Computed values

DFT (r2SCAN) predicts that Hf₃Rh₂Pd₂ (C2/m) has a ratio of absorption cross-section to particle volume for a small sphere suspended in water at wavelengths of 400 to 700 nm of 12 μm²/μm³ and a ratio of absorption cross-section to particle volume for a small sphere suspended in water at wavelengths of 700 to 1350 nm of 5.4 μm²/μm³.
DFT (r2SCAN) gives Mg₈Zn₂Al (Immm) an unscreened free-carrier plasma energy ħω_p of 5.90 eV, a minimum Drude plasma frequency over polarization directions of 5.63 eV, a lowest plasmon energy of 11.55 eV, a localised surface plasmon Q factor (−ε1/ε2) for 633 nm light of 1.3, an absorptance averaged over the solar spectrum in the opaque limit of 20 % and a luminous transmittance of a 10 nm thick film of 14 %.